[r²SCAN ΔSCF] 4H-SiC (space group P63mc), S on C's site next to interstitial O, 4H polytype, charge 0, on the C site with 4 Si at 1.89 Å, atom: S with 4 Si at 2.07 to 2.27 Å and 1 O at 2.29 Å, part of the defect (remark: such values missed their lab check, which had only other elements): core-level S 2p binding-energy shift (relative to S on C's site at charge +2) = -1.66 eV, initial-state part of the S 2p shift (relative to S on C's site at charge +2) = -1.66 eV, final-state (screening) part of the S 2p shift (relative to S on C's site at charge +2) = 0.00 eV
[HSE06 ΔSCF on HSE06+D3(BJ) geometries] amorphous Al2O3 film on a monolayer of MoS2, S atom (bonded to 3 Mo at 2.35 to 2.36 Å; 3.1 Å from the defect's centre; 1.5 Å into the monolayer MoS2 from the other interface) at an S vacancy (charge +1; spin moment 1 μB; 1.6 Å into the monolayer MoS2 from the interface) in a stack (remark: atoms' shifts narrowly missed their lab check; one small model of the interface; the mean of any spin-split line; includes a move of the unpaired electrons, which photoemission may not show): core-level S 2p binding-energy shift (relative to the mean line inside the monolayer MoS2 without the defect) = 0.41 eV
[HSE06 ΔSCF on r²SCAN geometries] aluminum nitride (AlN), Mg–S complex (Mg(Al)–S(N)), charge 0, atom: S with 3 Al at 2.19 Å and 1 Mg at 2.34 Å, part of the defect (remark: such values missed their lab check, which had only other elements): core-level S 2p binding-energy shift (relative to S on N's site at charge +1) = -0.79 eV
[HSE06 ΔSCF on r²SCAN geometries] monoclinic HfO2 (space group P21/c), Mg on Hf's site next to S on O's site, charge 0, on the O site with 3 Hf at 2.04 to 2.14 Å, atom: S with 1 O at 1.70 Å, 3 Hf at 2.50 to 2.65 Å and 1 Mg at 2.66 Å, part of the defect (remark: such values missed their lab check, which had only other elements): core-level S 2p binding-energy shift (relative to S on O's site at charge 0) = 2.60 eV
[PBEsol ΔSCF on r²SCAN geometries] gallium(III) nitride (GaN), B–S complex (B(Ga)–S(N)), charge +1, atom: S with 1 B at 2.08 Å and 3 Ga at 2.27 to 2.28 Å, part of the defect (remark: such values missed their lab check, which had only other elements): core-level S 2p binding-energy shift (relative to S on N's site at charge +1) = -0.11 eV